Computed values

* Al diffusion along the Σ5 (001) twist GB in fcc Rh: RPBE (remark: the same calculation in r2SCAN missed its lab check) activation enthalpy of diffusion in the [310] direction, including any defect formation enthalpy 1.61 eV, activation enthalpy of diffusion in the [-130] direction, including any defect formation enthalpy 1.62 eV, activation energy in the easiest direction minus the bulk value -1.60 eV, ΔQ + E_seg for the direction of lowest activation energy, with ΔQ = Qgb − Q_bulk -1.74 eV
* amorphous SiO2 with 4.1 F per nm², etch step (*O)SiF3 + Cl(g) → *O• + SiClF3(g) (Cl• breaking the last Si-O back bond, from the Si side; once the site has reacted with 2 HF), at a site where one Si atom starts bonded to F at 1.56, F at 1.57, F at 1.57, O at 1.60 Å, 1.45 nm² cell: RPBE//r2SCAN+rVV10 (remark: not checked against measurements; one patch of a glass that a learned potential made; one site of one small amorphous model; the surface is metastable, as it has a lower form; without the halogen atom's spin-orbit coupling) adsorption energy before reaction (negative if bound) 0.18 eV, ΔE_rxn (separated reactants → separated products) 0.63 eV, reaction energy to the adsorbed products, referenced to the separated reactants, excluding desorption 0.98 eV
* a Si vacancy near the interface of SiO2 on Si0.5Ge0.5(001) strained to Si, 2.2 Å into the Si0.5Ge0.5 from interface 1, at a site bonded to 2 Ge + 2 Si: DFT-HSE06 (remark: one site in one model; not converged with the cell's size; this method missed its lab check) Hubbard U of the defect level, U_eff, with q = -1 as the middle charge state 0.37 eV
* initially bare amorphous InGaZnO4, then modified (added HF: 3.4 per nm²), recoil ejection of InF from the surface, kick along the outward normal to the group InF as a whole, which has 4 In-O bonds to the surface and whose In lies 1.92 Å below the highest atom, 1.16 nm² cell at 0 K: r2SCAN+rVV10 on r2SCAN geometries (remark: not checked against measurements; a learned potential made the glass) energy to remove a neutral InF fragment to infinity without any relaxation 8.39 eV
* Si2N2O (Cmc2_1, orthorhombic), Mn on the Si site, total magnetization (μB): 3 for q = 0, 4 for q = -1: DD-r2SCAN + one-dimensional multiphonon theory with HSE06 coupling (remark: other routes probably dominate; such values missed their lab check badly, and real capture can be far faster) direct multiphonon hole capture cross-section at 300 K, charge state -1 1.6e-18 cm²
* bimolecular gas-phase exchange Mo(CH3)3F3 + Al(CH3)3 → Mo(CH3)4F2 + Al(CH3)2F: transition-state theory with Eckart tunneling on ωB97M-V//ωB97X-D3(BJ) (remark: not checked against measurements; in ωB97M-V at 300 °C it's limited by collisions, so only an upper bound; overstated, as the saddle lies below the reactants) common logarithm of the high-pressure limiting rate coefficient in cm³ molecule⁻¹ s⁻¹ at 100 °C -9.5, common logarithm of the high-pressure limiting rate coefficient in cm³ molecule⁻¹ s⁻¹ at 200 °C -9.5, common logarithm of the high-pressure limiting rate coefficient in cm³ molecule⁻¹ s⁻¹ at 300 °C -9.5, common logarithm of the high-pressure limiting rate coefficient in cm³ molecule⁻¹ s⁻¹ at 400 °C -9.8
* GaN(0001), with three F for every four top Ga atoms, ligand transfer F* + Si(CH3)4 → CH3* + SiF(CH3)3, which hands CH3 to a top Ga atom (originally bonded to 3 N and 3 F), 1.40 nm² cell: RPBE//r2SCAN+rVV10 (remark: r2SCAN+rVV10 missed its lab check on barriers; a higher saddle may lie on the way; a more strongly bound state lies off this path; other bonds change too; the polar slab has an unscreened field) largest cumulative energy rise from any state to a later one on the reaction and desorption pathway 0.85 eV
* the reaction Al(EtCp)I2* → AlI2* + (EtCp)* on Al-terminated Ni2Al3(10-11): harmonic transition-state theory on rev-vdW-DF2 (remark: this method missed its lab check on barriers) 300 °C reverse rate constant per site at unit coverages, log10(k/s⁻¹) 5.9, log10 of the reaction probability per incident gas molecule at 300 °C 0.0
* CH3CH2I(ads) → CH2CH2I(ads) + H(ads) on Mo(110) at a CH2CHCHCH2 precoverage of 1.8 nm⁻², 1.12 nm² of surface per periodic cell: harmonic transition-state theory on rev-vdW-DF2 (remark: this method missed its lab check on clean surfaces' barriers; the layer has a lower arrangement that the search missed; any barrier to entering the layer is left out; the saddle is mainly another motion than the bond's breaking; further bonds break past the saddle) log₁₀ of the reaction probability per gas-surface collision at 300 °C, without blocking by the layer 0.0
* diffusion of the pair of substitutional S and a vacancy on Si sites along the (113) twin boundary in C54 TiSi2, a < b < c: RPBE (remark: not checked against measurements) diffusion barrier along [1-10] 1.27 eV, migration energy barrier for the in-plane direction perpendicular to [1-10] 1.48 eV, excess migration barrier over bulk for the easiest direction 0.39 eV, migration barrier in the easiest direction minus the bulk's, plus the segregation energy -1.28 eV
* NO adsorbed on fluorinated β-Ga2O3(010), with 2.9 terminal F and 8.7 bridging F per nm², coverage 0.73 per nm², intact: r2SCAN+rVV10 (remark: the surface is metastable, as it has a lower form) E_def,surf 0.14 eV, distortion energy of the adsorbate, E_dist,ads 0.01 eV, interaction energy of the deformed adsorbate and surface -0.90 eV, change in nonlocal dispersion energy on adsorption -0.13 eV, ΔZPE of adsorption 0.06 eV, highest adsorbate harmonic frequency 1979 1/cm
* alpha-AlF3 (01-12) slab with one surplus AlF3 formula unit on the surface, ligand transfer F* + CCl4 → Cl* + CFCl3, which hands Cl to the added Al atom (originally bonded to 5 F), simulation cell with a 1.92 nm² cross-section parallel to the surface: ωB97M-V//r2SCAN+rVV10 (remark: r2SCAN+rVV10 missed its lab check on barriers; a higher saddle may lie on the way; includes a rearrangement after desorption; the barrier may be largely the molecule's release from another site) largest cumulative energy rise from any state to a later one on the reaction and desorption pathway 1.49 eV
* Pca2_1 ZrO2 (100) slab in vacuum (6 cation layers), polar axis: c, supercell: 1×2 (51 Å²), surfaces: bare, defects per supercell: 1 Mg_Zr + 1 V_O, dopant position: outermost cation layer: PBEsol on r2SCAN+rVV10 geometries (remark: not checked against measurements; the doped film is only metastable) solution energy of Mg taking up rock-salt MgO and giving off monoclinic ZrO2 0.149 eV per Mg, doping-induced shift of the dopant-side vacuum level relative to the far-side vacuum level -0.02 eV
* clean (110)-oriented GaAs surface, Si atom (in Cl3Si; bonded to 3 Cl, and to Ga of the surface) of the adsorbed product of the step Si2Cl6 → SiCl3* + SiCl3* (SiCl3 = trichlorosilyl), surface coverage 0.74 nm⁻²: HSE06 ΔSCF on r2SCAN+rVV10 geometries (remark: not checked against measurements; the product may have lower forms) BE(Si 2p3/2) − BE(Si 2p3/2, Si bonded to 3 Cl and Si in Si2Cl6 gas) -2.30 eV
* amorphous gallium zinc oxide with an atomic Ga:Zn ratio of 1:2, O atom (bonded to 5 Zn at 1.96 to 2.26 Å), melt-quench model no. 5, without defects: LAK on r2SCAN geometries (remark: such values missed their lab check; a learned potential made the glass) nuclear quadrupole coupling constant C_Q of ¹⁷O -1.45 MHz
* InAl3P4 (P-43m), interstitial Cl, an ordered alloy: DFT-r2SCAN Cl–P nearest-neighbour bond length for charge +1 2.15 angstrom, Cl–Al nearest-neighbour bond length for charge -1 2.35 angstrom